Computed values

compound, symmetry, case, functional, volume [Å³/atom]
Nb2 Se8 Ti1 V1, No. 12, +0.75% biaxial strain in the (001) plane, MACE-MPA-0 (machine-learned potential), 21.7